Q: What does PBEsol give for Zn2Al3 (P-3m1) (remark: without LO-TO splitting)?
A: The top zone-centre optical mode is 273 cm⁻¹.

Q: What does PBEsol+D3 give for a silicon-for-nitrogen substitution (site 2 of 5) in In3Ga2N5 (Cm, monoclinic) (1 out of 15) (remark: doubtful: the moment doesn't fit the electron count, so bands are partly filled on this k-mesh)?
A: The total magnetic moment per cell is 0.688 μB and the highest spin magnetic moment among all atomic sites is 0.117 μB.

Q: What does PBEsol give for Al substituting for Ge (site 2 of 3) in LaPtGe3 (P2/m) (8.33% Al)?
A: The density of states N(E) averaged over approximately E_F ± 0.4 eV is 0.361 states/eV per atom.

Task: estimate the r2SCAN+rVV10 result for the HfCoAl(10-10) surface (P-62m, hexagonal) (t_film = 11.8 Å).
Answer: work function Φ 4.19 eV

Q: What does r2SCAN+D3(BJ)-ATM give for the Cs2SrZn2S4(010) surface (C2/m, monoclinic) (t_film = 6.1 Å)?
A: The γ_surf is 0.66 J m⁻².

Q: What does HSEsol give for neutral antisite iridium on the cobalt sublattice (site 2 of 2) in IrCo6Ni (P-6m2, hexagonal) (24-site supercell) (remark: doubtful: the run may have ended in a false, metastable or unconverged electronic or spin state)?
A: The density of states N(E) averaged over approximately E_F ± 0.4 eV is 0.341 states/eV per atom, the spin polarization near the Fermi level is -28.84 %, the total magnetic moment per cell is 38.74 μB and the highest spin magnetic moment among all atomic sites is 2.134 μB.

Q: What does HSE06 give for the ScTi2Ga4(101) surface (I4/mmm, tetragonal) (t_film = 12.5 Å)?
A: The density of states N(E) averaged over approximately E_F ± 0.2 eV is 0.593 states/eV per atom.

Task: estimate the LDA result for a neutral missing aluminum atom (8-fold site) in Ru2NiAl2 (I4mm, tetragonal) (25-site supercell).
Answer: density of states N(E) averaged over approximately E_F ± 0.4 eV 1.105 states/eV per atom

Q: What does r2SCAN give for the (10-10) surface of RhPdAs (P-62m) (5.6 Å film)?
A: The calculated electronic band gap is 0.00 eV.

Q: What does TM give for a (110) film of W2IrRh (about 8 Å thick, with Cu for the outermost Rh)?
A: The work function Φ is 4.58 eV.

Task: estimate the r2SCAN result for BaMgInGa3 (P3m1, trigonal).
Answer: crystallographic density D_x 5.464 g/cc, mean distance to the closest neighbouring atom 2.909 Å, a-axis lattice constant 4.706 Å, c-axis length 7.694 Å, average nearest-neighbor distance around Ga (CN = 7) 2.884 Å and average nearest-neighbor distance around In (CN = 7) 2.943 Å

Task: estimate the HSE06 result for a neutral missing nickel atom in Ni3Ga7 (Im-3m, cubic) (40-site supercell).
Answer: density of states N(E) averaged over approximately E_F ± 0.4 eV 0.185 states/eV per atom

Task: estimate the OFR2 result for NiAs-type aluminium arsenide.
Answer: density of states N(E) averaged over approximately E_F ± 0.4 eV 0.218 states/eV per atom

Q: What does HSE06 give for the Y3AgAl3Ge2(10-10) surface (P-62m, hexagonal) (t_film = 18.1 Å)?
A: The density of states N(E) averaged over approximately E_F ± 0.2 eV is 0.334 states/eV per atom.

Q: What does PET-OMat-S (machine-learned potential) give for MgPb2SSe2 (P3m1, trigonal)?
A: The V/N is 25.8 A^3/atom.

Task: estimate the LAK result for an isolated sheet of hafnium molybdate (P-3m1, trigonal) (2-layer stack).
Answer: electron affinity χ 5.32 eV